- Hf8C3N3S2 (space group #164), neutral nitrogen vacancy (VN) (site 2 of 2), 48-atom simulation cell: r2SCAN meta-GGA density of states within about 0.4 eV of the Fermi energy 0.300 states/eV per atom
- Al4CdAs4Se (space group #160), (11-20) surface, film 4.0 angstroms in thickness: N12-SX calculated direct band gap 2.812 eV
- MgCa2AsSb (space group #36): DFT-LDA (remark: doubtful: it includes the strain energy of another functional's geometry) formation energy -1.05 eV/atom
- PdPb2Cl6 (space group #14): HSE06 hybrid DFT atomic volume 27.7 A^3/atom
- Y3Mn2Ge7 (space group Cmmm): MACE-MPA-0 (machine-learned potential) formation energy -0.51 eV/atom
- AlCuFe (space group #129), (100) surface, film 7.3 angstroms in thickness: r2SCAN meta-GGA net magnetization 0.87 Bohr magnetons per atom
- β-zirconium monosilicide (space group #63), nickel dopant on a silicon site (NiSi), substituted fraction x = 1/12: r2SCAN meta-GGA energy of substitution 0.69 eV
- Al5PAsSb3 (space group #44), (100) surface, film 8.4 angstroms in thickness: sX-LDA calculated direct band gap 1.149 eV
- Ni4CoFe3 (space group #160), copper dopant on a nickel site (CuNi) (site 3 of 4), 25% Cu-doped: r2SCAN meta-GGA density of states within about 0.4 eV of the Fermi energy 0.778 states/eV per atom, DOS spin polarization near E_F -64.62 %, total spin magnetic moment of the cell 11.81 μB, maximum local spin moment 2.803 μB
- Nb4N5 (space group #87), sodium dopant on a niobium site (NaNb), 6.25% Na-doped: HSEsol density of states within about 0.4 eV of the Fermi energy 0.117 states/eV per atom
- Sn2SrRb2Se4 (space group #12): r2SCAN meta-GGA (remark: doubtful) orientationally averaged effective hole mass (harmonic average) 0.636 m₀
- Ga9Ca2Sr (space group #166): r2SCAN meta-GGA atomic volume 20.5 A^3/atom
- NaAg2Cl3 (space group I4/mmm), (100) surface, 9.7 Å film: HSE06 hybrid DFT conduction band minimum below the vacuum level 3.29 eV
- Sn2ZnSr (space group #11), (010) surface, film 6.8 angstroms in thickness: BEEF-vdW (remark: doubtful: it includes the strain energy of another functional's geometry) surface energy 0.51 J/m2
- Cs2SbOF5 (space group #107): HSE06 hybrid DFT calculated VBM–CBM gap 5.17 eV
- TiN3Cl3 (space group #2): rVV10 calculated maximum gap around the Fermi energy 2.196 eV, calculated energy gap between occupied and unoccupied states 2.196 eV
- Ni6InSn (space group P-6m2), neutral In-on-Ni antisite (site 1 of 2), 24-atom cell, from the pure elements: AM05 (remark: doubtful: it includes the strain energy of another functional's geometry) formation enthalpy 0.75 eV
- In4CdP4Se (space group #160), (11-20) surface, film 8.4 angstroms in thickness: GGA-PBEsol conduction band minimum below the vacuum level 4.09 eV
- AgZrHf (space group #107): r2SCAN meta-GGA cell parameter a 3.237 Å, c lattice constant 11.96 Å
- VSi2 (vanadium disilicide) (space group #153), cobalt dopant on a silicon site (Co_Si), substituted fraction x = 1/18: HSE06 hybrid DFT density of states within about 0.4 eV of the Fermi energy 0.332 states/eV per atom
- MoW3C4 (space group #44), (100) surface, film 7.2 angstroms in thickness: HSE06 hybrid DFT (remark: doubtful) density of states within about 0.2 eV of the Fermi energy 0.249 states/eV per atom
- SnCuSb (space group #156), neutral tin vacancy (VSn), 27-atom simulation cell: DFT-LDA density of states within about 0.4 eV of the Fermi energy 0.379 states/eV per atom
- PdGeS3 (space group #36), 2D sheet, N = 3 layers: r2SCAN+rVV10 cleaving energy 0.27 J/m2
- PdPt2Ti2 (space group #127), neutral palladium vacancy (VPd), supercell size: 30 atoms, reference: pure elements: r2SCAN meta-GGA formation enthalpy 2.19 eV